| Crystal | System | Functional | Remark | Result |
|---|---|---|---|---|
| a free-standing (010) film of 4 cation layers cut from monoclinic (P21/c) Hf0.5Zr0.5O2 | Hf and Zr in alternate planes, bare | r2SCAN+rVV10 | not checked against measurements; the film left that phase as it relaxed, and what it became depends on the search | layer-resolved ECoN averaged over both slab faces, cation layer 1 from the surface 5.2; layer-resolved ECoN averaged over both slab faces, cation layer 2 from the surface 6.3 |
| unsupported 4-cation-layer ZrO₂ (100) slab cleaved from the cubic Fm-3m phase | pristine surface | r2SCAN+rVV10 | not checked against measurements; the film left that phase as it relaxed, and what it became depends on the search | layer-resolved ECoN averaged over both slab faces, cation layer 1 from the surface 4.6; layer-resolved ECoN averaged over both slab faces, cation layer 2 from the surface 5.5 |
| unsupported 5-cation-layer HfO₂ (111) slab cleaved from the cubic Fm-3m phase | adsorbate density 4 H₂O/44 Å² on each face | r2SCAN+rVV10 | not checked against measurements; the film left that phase as it relaxed, and what it became depends on the search; some molecules are loosely bound and turn easily; sensitive to the arrangement of H | eff. coordination no., cation layer 1 from the higher-vacuum-level side 6.2; eff. coordination no., cation layer 2 from the higher-vacuum-level side 6.2; eff. coordination no., cation layer 3 from the higher-vacuum-level side 6.2; eff. coordination no., cation layer 4 from the higher-vacuum-level side 6.2; eff. coordination no., cation layer 5 from the higher-vacuum-level side 6.3 |